The reaction [C5H8O2]H* + RuO4 → [C5H8O2]ORuO2(OH)* at a full inhibitor layer of pivalic acid (bound by tBuCOOH → C5H9O2* + ½ H2; 3.9 per nm²) on bare TiN(100) surface (1.78 nm² periodic slab model) was studied in r2SCAN+rVV10 (remark: not checked against measurements; the reference layer relaxed to a lower form), where its reaction energy (from the separated reactants to the adsorbed products) equals -1.15 eV.
O on N's site in h-BN (space group P63/mmc) (at the measured lattice, charge 0, spin 1/2, about Cs symmetry) was studied in r2SCAN on HSE06 geometries, where its net spin on all the B atoms equals 0.82 electrons, its net spin on all the N atoms equals 0.12 electrons and its net spin on all the O atoms equals 0.06 electrons.
Within B2GP-PLYP-D3(BJ)//ωB97X-D3(BJ), gaseous Zn(OH)(Me-amd) (name: (N,N'-dimethylacetamidinato)(hydroxo)zinc) (remark: not checked against measurements; the ion is at best metastable) is found to have an anion vertical detachment energy of 0.62 eV.
The reaction SiH2(NEt2)2 → SiH(NEt2)2* + H* (SiH2(NEt2)2 = bis(diethylamino)silane) at a full inhibitor layer of butanethiol (bound by BuSH → C4H9* + S* + ½ H2; 2.7 per nm²), less one molecule per cell, on clean (110) surface of tungsten (A = 1.48 nm², P = 10 Pa) was studied in transition-state theory on optB88-vdW//r2SCAN+rVV10 (remark: not checked against measurements; an unconfirmed saddle; with estimated vibrations), where its log10 of the reverse rate constant in s⁻¹ (250 °C) equals 13.0 and its log10 of the reaction probability per collision (250 °C) equals 0.0.